## Ti6Ta2Mo (space group P-3), (0001) surface, 5.6 Å film
PBEsol results
geometric slab thickness excluding atomic radii: 4.373 Å